DFT results

According to LAK on r²SCAN geometries, an O atom (bonded to 3 In and 1 Ga at 1.90 to 2.56 Å) in InGaZnO4 quenched into the amorphous state at 270 K ps⁻¹ (defect-free, melt-quenched sample 2) (remark: such values missed their lab check; a learned potential made the glass) has a ¹⁷O QCC (C_Q) of 3.44 MHz.